Computed values

| Compound | Symmetry | Case | Method | Remark | Result |
|---|---|---|---|---|---|
| WNiGa | Cmmm | - | DFT-LDA | doubtful: the average over energy may be far from the value at the Fermi level itself, and can even change the other way | density of states within about 0.2 eV of the Fermi energy 0.620 states/eV per atom |
| TaTiWMo5 | I4mm | - | HSE06 hybrid DFT | - | density of states within about 0.2 eV of the Fermi energy 0.446 states/eV per atom |
| CoNiAl | I4mm | - | LDA (VWN) | - | density of states within about 0.2 eV of the Fermi energy 1.414 states/eV per atom; average Fermi velocity 1.861 10⁵ m/s; spin polarization near E_F -48.62 %; highest spin magnetic moment among all atomic sites 0.506 μ_B |
| Mn3Fe3Co2Ni2 | P4mm | - | SOGGA | doubtful | density of states within about 0.2 eV of the Fermi energy 1.316 states/eV per atom; spin polarization near E_F 21.99 %; highest spin magnetic moment among all atomic sites 2.293 μ_B |
| CsTaCl3 | P63/mmc | - | mBEEF | doubtful: the k-mesh, or the interpolation on it, may be too coarse | density of states within about 0.2 eV of the Fermi energy 0.342 states/eV per atom |
| Y4Sb3Te | Pmm2 | - | BEEF-vdW | - | density of states within about 0.2 eV of the Fermi energy 0.367 states/eV per atom |
| Ti4MoCo | Cmmm | - | DFT-LDA | - | density of states within about 0.2 eV of the Fermi energy 1.434 states/eV per atom |
| CaFeIrGe2 | I-4m2 | -0.75% biaxial strain in the (100) plane | HISS | - | density of states within about 0.2 eV of the Fermi energy 0.261 states/eV per atom; spin polarization near E_F 23.75 %; highest spin magnetic moment among all atomic sites 3.252 μ_B |
| VSiSe | P4/nmm | - | mBEEF | - | density of states within about 0.2 eV of the Fermi energy 0.469 states/eV per atom |
| Pd2B | Pnnm | +2.25% biaxial strain in the (001) plane | DFT-LDA | - | density of states within about 0.2 eV of the Fermi energy 0.285 states/eV per atom |
| TaNbCN | C2/m | - | r2SCAN meta-GGA | - | density of states within about 0.2 eV of the Fermi energy 0.285 states/eV per atom |
| Ni2Pd2In5Bi | P3m1 | - | r2SCAN meta-GGA | - | density of states within about 0.2 eV of the Fermi energy 0.397 states/eV per atom |
| NbCo2NiSi5 | P3m1 | - | DFT-LDA | - | density of states within about 0.2 eV of the Fermi energy 0.243 states/eV per atom |
| ScWF6 | Fm-3m | - | r2SCAN meta-GGA | - | density of states within about 0.2 eV of the Fermi energy 1.465 states/eV per atom; arithmetic mean of the Voigt and Reuss shear moduli 28.49 GPa; VRH Young's modulus 78.43 GPa; elastic modulus C11 266.8 GPa; elastic modulus C12 24.87 GPa; elastic modulus C44 3.85 GPa |
| YInSTe | R-3m | - | r²SCAN+rVV10 | - | density of states within about 0.2 eV of the Fermi energy 0.095 states/eV per atom |
| La3Pb4 | Immm | - | HSE06 hybrid DFT | - | density of states within about 0.2 eV of the Fermi energy 0.499 states/eV per atom |
| Sc2SnSb | Cmcm | - | DFT-LDA | - | density of states within about 0.2 eV of the Fermi energy 0.422 states/eV per atom |
| Nb2RhCo3 | R-3m | - | DFT (PBEsol) | doubtful: the average over energy may be far from the value at the Fermi level itself, and can even change the other way | density of states within about 0.2 eV of the Fermi energy 1.546 states/eV per atom |
| PtSi4 | Ccce | at 5 GPa | r2SCAN meta-GGA | - | density of states within about 0.2 eV of the Fermi energy 0.089 states/eV per atom |
| TiTaRe3 | Fmm2 | - | AM05 | - | density of states within about 0.2 eV of the Fermi energy 0.621 states/eV per atom |
| Hf2Nb2B3 | C2/m | -1% biaxial strain in the (001) plane | optPBE-vdW | - | density of states within about 0.2 eV of the Fermi energy 0.475 states/eV per atom |
| Ru4CuGa5 | P4/mmm | - | DFT (PBEsol) | - | density of states within about 0.2 eV of the Fermi energy 0.627 states/eV per atom; arithmetic mean of the Voigt and Reuss shear moduli 84.64 GPa; VRH Young's modulus 222.7 GPa; elastic modulus C11 288.9 GPa; elastic modulus C12 162.7 GPa; elastic modulus C13 151.5 GPa |
| WPtNi2Al4 | R3m | +2.25% uniaxial strain along [11-20], other dimensions held | r²SCAN+rVV10 | - | density of states within about 0.2 eV of the Fermi energy 0.532 states/eV per atom; strain energy 6.060 meV atom⁻¹; tension-positive uniaxial stress 6.330 GPa |
| Zr4TiC4 | I4/m | - | WC | - | density of states within about 0.2 eV of the Fermi energy 0.302 states/eV per atom |